Simulation summary

rev-vdW-DF2 predicts that an ordered monolayer of the thiol C6H5F9S (R-SH → RS* + H*, R = 1H,1H,2H,2H-perfluorohexyl, H* on a surface anion) on clean monoclinic HfO2(001) (molecular coverage 1.9 nm⁻², 1 per periodic cell) (remark: includes a rearrangement of the surface) has a no. of gauche bonds in tails of 0 per cell, an average number of bonds to the surface of 2 per molecule and a mean d(S_mol–Hf_surf) of 2.67 Å.
r2SCAN-D4/SMD//B3LYP-D4 gives the cleavage of the Si–Si bond in the Si cluster model Si(OH)3-SiF3 by aqueous HF2⁻ (associative pathway, 3 additional explicit waters, etchant concentration 1 mol/L) (remark: this method missed its lab check) a Gibbs free energy of association of the separated reactants into the reactant complex at 25 °C of -2.9 kJ mol⁻¹, a G(TS1) − G(separated reactants) for Si–F formation at 25 °C of 25.5 kJ mol⁻¹, a ΔG(INT1, adduct) at 25 °C relative to separated reactants of -5.8 kJ mol⁻¹, a free energy of the second transition state (Si–Si bond breaking) with respect to the isolated reactants at 25 °C of 16.3 kJ mol⁻¹, a relative free energy of the bond-cleaved second intermediate bearing a new group on its center (25 °C, sum of isolated reactants set to zero) of -10.6 kJ mol⁻¹ and a Gibbs free energy of the third transition state (Si–O bond formation with 2 H transfers) relative to the separated reactants at 25 °C of -18.3 kJ mol⁻¹.
r2SCAN+rVV10 gives the band of the C-H stretch of CH bonded to two C, Ir and Pt (2 modes per cell) at the reacting site after the step Pt(MeCp)Me3 → C9H15Pt* + H* (Pt(MeCp)Me3 dissociates at a C-H bond of the ring's methyl) on pristine Ir(111) slab (supercell cross-section 1.0 nm²) (remark: not checked against measurements; the product may have lower forms) a per-cell infrared absorption intensity for light polarized normal to the surface of 0.4 km/mol.
r2SCAN on r2SCAN+rVV10 geometries gives a C atom (in C6H18N3Zr; bonded to 3 H and C; one of 2 alike) of the adsorbed product of the step O-Zr(NEtMe)3* + NH3 → O-Zr(NH2)(NEtMe)2* + HNEtMe (earlier: Zr(NEtMe)4 binds at O-H and loses NEtMe as HNEtMe) on (101)-oriented α-cristobalite SiO2 with a single-silanol surface concentration of 4.9 × 10¹⁴ cm⁻² (areal coverage of 0.61 per square nanometer) (remark: the product may have lower forms) an atoms-in-molecules (AIM) charge on C in the ground state of 0.07 e, a Bader atomic charge q(C) in the core-hole final state, hole charge counted of -1.07 e, a Bader electron gain ΔN of the adsorbate in response to core ionization (overestimates the transferred charge) of 0.05 and a peak-to-peak variation of the initial-state carbon 1s shift among like atoms of 0.23 eV.
RPBE on r2SCAN geometries predicts that a single interstitial Pt atom in a-TaB2 (inserted into the largest voids, then relaxed, average over sites) (remark: not checked against measurements; a learned potential made the glass) has a solution energy relative to bulk Pt of 0.46 eV.
DFT-r2SCAN gives interstitial H in non-crystalline In-Hf oxide of metal ratio In:Hf = 5:1 (two H–In bonds (1.72 Å, 2.22 Å), first O neighbour of H at 2.46 Å, defect in the -1 charge state) (remark: a learned potential made the glass; this method's wavenumbers just missed their lab check) a highest hydrogen mode frequency, harmonic of 1758 cm-1 and a net Bader charge of H of -0.35 e.
rev-vdW-DF2 predicts that Sn_3 on Si(100)-(2×1) fully terminated by H at one H per dimer atom (best structure from the search, no reaction with the substrate) (remark: the same calculation in r2SCAN+rVV10 missed its lab check; the intact adatom is only metastable; rests on an intact structure that is metastable against reacting with the surface; the heaped form may be barely stable, or a saddle) has an energy gain per atom on clustering of isolated adatoms (positive if clustering is favorable) of 1.04 eV and an energy to remove one atom from the cluster as an isolated adatom of 1.49 eV.
ωB97M-V//ωB97X-D3(BJ) predicts that the association complex formed by ZnCl2 and SiH2I2 in the gas phase before they exchange ligands to yield ZnClI and SiH2ClI (in the singlet electronic state) (remark: not checked against measurements) has a ΔH(298 K) relative to separated reactants of -28.2 kJ mol⁻¹.
G0W0@ωB97X-D3(BJ)//ωB97X-D3(BJ) predicts that gaseous RhF(NH2) (name: amidofluororhodium) (remark: not checked against measurements; a ground state's spin is unsure) has a binding energy of occupied level 7, counted from the highest, with levels of like energy grouped of 12.2 eV, a binding energy of occupied level 8, counted from the highest, with levels of like energy grouped of 13.0 eV, a binding energy of occupied level 9, counted from the highest, with levels of like energy grouped of 13.4 eV, a binding energy of occupied level 10, counted from the highest, with levels of like energy grouped of 14.2 eV, a binding energy of occupied level 11, counted from the highest, with levels of like energy grouped of 14.2 eV and a binding energy of occupied level 12, counted from the highest, with levels of like energy grouped of 15.3 eV.
DFT-r2SCAN predicts that interstitial O near the interface of amorphous HfO2 on amorphous InGa3Zn2O8 (1.0 Å into the amorphous InGa3Zn2O8 from interface 2, bonded to 1 Hf + 1 In + 2 O at charge +2, bonded to 2 Hf + 1 In at charge -2, Fermi level at the VBM of amorphous InGa3Zn2O8, against O2 molecules) (remark: one site in one model; the defect moves or rebonds away from this site; not checked against measurements) has a formation energy of the -1 charge state of 2.06 eV.
rev-vdW-DF2//r2SCAN+rVV10 predicts that the ligand transfer F* + SiCl2(CH3)2 → Cl* + SiFCl(CH3)2, which hands Cl to a top Y atom (originally bonded to 3 O and 3 F) on fluorine-terminated bixbyite-type Y2O3(111) with a F surface density of 3.1 nm⁻² (1.94 nm^2 surface supercell) (remark: r2SCAN+rVV10 missed its lab check on barriers; the reagent may bind far more strongly at the surface's O) has an intrinsic activation energy (relative to the adsorbed reactant) of 1.11 eV and a highest overall barrier between any state and a later state, with the desorption step counted of 1.11 eV.
CCSD(T)//ωB97X-D3(BJ) gives the homogeneous gas-phase silylation step VCl4 + SiH2Cl2 → V(SiHCl2)Cl3 + HCl (remark: not checked against measurements) an enthalpy change of the reaction at 298 K of 101.3 kJ mol⁻¹.
DFT-PBEsol gives a 5-atom Re cluster on monolayer MoSe2 (unreacted with the surface) (remark: the same calculation in r2SCAN+rVV10 missed its lab check) an E_upright/heaped − E_flat of -2.29 eV.
ωB97M-V/SMD//B3LYP-D4 predicts that the aqueous cleavage of the Ge-H bond of GeH(GeH3)2-H (a cluster model of germanium) by NH2O⁻ (3 further explicit waters, etchant at 1 mol/L, associative path) (remark: this method missed its lab check; no saddle was found, so a constrained structure stands in for it) has a G(TS1) − G(separated reactants) for Ge–O formation at 25 °C of 66.3 kJ mol⁻¹.
DFT-PBEsol gives (Ba, Nb):ZrO2, antipolar orthorhombic Pbca, Ba/(all cations) = 3.12%, Nb/(all cations) = 6.25% (fully relaxed, single Zr29Nb2BaO64 SQS) (remark: not checked against measurements) a smallest of the three pseudocubic lattice parameters of 5.036 Å, an intermediate pseudo-cubic cell parameter of 5.089 Å and a longest pseudocubic axis of 5.261 Å.
r2SCAN+rVV10 gives polar orthorhombic (Pca21) HfO2 with Y on 12.5% of the cation sites and compensating vacancies on 3.12% of the O sites ((111) film, +2% biaxial strain, one Hf28Y4O62 SQS) a mean Hf charge state from Bader partitioning, positive for electron loss of 2.73 e.